DFT results

## Sb2TeBr (R-3m)
r2SCAN+rVV10 results
bulk elastic modulus: 23 GPa

## Bi$_2$(SeO$_4$)(TeO$_3$)$_2$ (C2/c)
r2SCAN meta-GGA results
bulk elastic modulus: 36 GPa

## CaPbN2 (P-4m2), no spin
r2SCAN meta-GGA results
bulk elastic modulus: 93 GPa

## Ca$_7$Hf(BO$_3$)$_6$ (R-3)
r2SCAN meta-GGA results
bulk elastic modulus: 105 GPa

## stoiberite (Cu$_5$V$_2$O$_{10}$)
r2SCAN+U results
bulk elastic modulus: 53 GPa

## Ba$_3$(BO$_3$)P (P6$_3$/mmc)
r2SCAN meta-GGA results
bulk elastic modulus: 49 GPa

## AgCd$_2$GaS$_4$ (Pmn2$_1$)
r2SCAN+rVV10 results
bulk elastic modulus: 66 GPa

## chalcopyrite CdSiAs$_2$ (I-42d)
r2SCAN meta-GGA results
bulk elastic modulus: 68 GPa

## Hf$_3$Co$_4$Si$_4$ (Immm)
r2SCAN meta-GGA results
bulk elastic modulus: 188 GPa

## Ti$_4$CuN$_2$ (Cmcm)
r2SCAN meta-GGA results
bulk elastic modulus: 205 GPa

## Nb$_3$AlC (Cmcm)
r2SCAN meta-GGA results
bulk elastic modulus: 198 GPa

## V$_3$S$_4$ (C2/m)
r2SCAN+U results
bulk elastic modulus: 83 GPa

## BaSr4O5 (C2/m)
r2SCAN+U results
bulk elastic modulus: 88 GPa

## VCrGeC (P-3m1)
r2SCAN meta-GGA results
bulk elastic modulus: 172 GPa

## Ruddlesden-Popper Sr$_2$FeO$_4$
r2SCAN meta-GGA results
bulk elastic modulus: 125 GPa

## MnGa$_2$ (P4/mmm)
r2SCAN meta-GGA results
bulk elastic modulus: 84 GPa